Computed values

Q: What does GGA-PBEsol give for ScZrN₂ [P4/mmm, No. 123]?
A: The ΔHf is -2.08 eV/atom.

Task: estimate the HSE result for PuAl₃ [R3̄m, No. 166] (remark: not the ground state).
Answer: magnetic moment per atom 1.29 μ_B/atom

Q: What does PBEsol+D3 give for CSe₂ [P4₂/mnm, No. 136]?
A: The cell volume per atom is 27.8 Å3/atom.

Q: What does r²SCAN give for Cr₃Ru₇ [C2/m, No. 12]?
A: The N(E) within ~0.2 eV of EF is 1.115 states/eV per atom.